DFT results

Calculations on tris(dimethylamino)silane adsorbed on bare copper(111) (0.88 nm² supercell) with r2SCAN+rVV10 yield a shortest distance from the molecule's N to the surface's Cu of 2.28 Å, an elongation of the molecule's most stretched Si-N bond on adsorption of 3 % and a net Bader charge of the adsorbed molecule of 0.02 e.